{"formula": "cubic U₂RbKO₆", "sg": "#225", "case": "+1% uniaxial strain along [111]", "xc": "DFT-HSE06", "remark": "doubtful: the result may have an error that comes from the set-up or the analysis", "onset energy of strong light absorption (abs. coeff. 10/μm) [eV]": 6.113, "reflectance at 589 nm [%]": 11.22, "real refractive index (589 nm)": 2.008, "589 nm extinction coefficient": 0.000, "real refractive index (193 nm)": 2.777, "193 nm extinction coefficient": 0.449}
{"formula": "trigonal Al₂B₆N₅P₃", "sg": "#156", "xc": "DFT-r2SCAN", "unit-cell parameter a [Å]": 2.953, "cell length c [Å]": 19.71, "crystal density [g/cm³]": 3.144, "mean nearest-neighbour (NN) spacing [Å]": 1.709, "minimum first-shell distance around B [Å]": 1.555, "longest center-to-vertex distance in the B coordination polyhedron [Å]": 1.966}
{"formula": "tetragonal PbPd₅As", "sg": "#123", "case": "-0.8% biaxial strain in the (001) plane", "xc": "DFT-PBEsol", "remark": "doubtful", "mean density of states in a window of roughly ±0.2 eV centred on EF [states/eV per atom]": 0.407, "E_strain [meV/atom]": 1.302}
{"formula": "cubic La₃MgO", "sg": "#221", "case": "-1% uniaxial strain along [001]", "xc": "DFT-r2SCAN", "mean atomic volume [Å3/atom]": 26.8}